Within r2SCAN, SnCu2Y2 (space group Cmmm, orthorhombic) is found to have a bulk modulus of 79 GPa. Zr5As2Te4 (space group R-3m, rhombohedral) was studied in r2SCAN, where its bulk modulus equals 45 GPa. Within r²SCAN+rVV10, InGeTe3 (space group P-31m) is found to have a bulk modulus of 27 GPa. Ni2TiZr (space group Amm2, orthorhombic) was studied in r2SCAN, where its bulk modulus equals 152 GPa. Sc2Ba2O5 (space group Ima2, orthorhombic) was studied in r2SCAN, where its bulk modulus equals 108 GPa. InPd3Ti (space group C2/c, monoclinic) was studied in r2SCAN, where its bulk modulus equals 163 GPa. Within r2SCAN, MgPt5Si (space group P4/mmm) is found to have a bulk modulus of 212 GPa. Zr2N (space group P42/mnm) was studied in PBEsol, where its bulk modulus equals 188 GPa. Within r2SCAN, SnLaO (space group P4/nmm, tetragonal) is found to have a bulk modulus of 72 GPa. Zn4Se3S (space group R3m, rhombohedral) was studied in r²SCAN+rVV10, where its bulk modulus equals 71 GPa. Ga2NiNd (space group Cmmm, orthorhombic) was studied in r2SCAN, where its bulk modulus equals 98 GPa. Within r2SCAN, W2Rb3N5 (space group I41, tetragonal) is found to have a bulk modulus of 35 GPa. Within r2SCAN, AuCa (space group Cmcm, orthorhombic) is found to have a bulk modulus of 53 GPa. K2S (space group P63/mmc, hexagonal) was studied in r²SCAN+rVV10, where its bulk modulus equals 24 GPa. Mn2Tb3C6 (space group P63/m, hexagonal) was studied in r2SCAN, where its bulk modulus equals 142 GPa. Within r2SCAN, Co3Si2 (space group P-3m1, trigonal) is found to have a bulk modulus of 222 GPa. Within r2SCAN, FeMn4Ge3 (space group P-6c2, hexagonal) is found to have a bulk modulus of 117 GPa. PdMo (space group Pmma, orthorhombic) was studied in r2SCAN, where its bulk modulus equals 247 GPa. Ta6Nb3Te2S3 (space group P21/m) was studied in r2SCAN, where its bulk modulus equals 103 GPa. CdBaCl4 (space group I41/a, tetragonal) was studied in r²SCAN+rVV10, where its bulk modulus equals 31 GPa. Within r²SCAN+rVV10, GaLaTe2 (space group P21/m, monoclinic) is found to have a bulk modulus of 51 GPa. Within r²SCAN+rVV10, Ag2CdSiTe4 (space group I-42m) (no spin) is found to have a bulk modulus of 48 GPa. Ni5Fe4 (space group P4/mmm, tetragonal) was studied in r2SCAN, where its bulk modulus equals 200 GPa. Within r²SCAN+rVV10, Mn2AlCr3Se8 (space group R-3m) is found to have a bulk modulus of 77 GPa.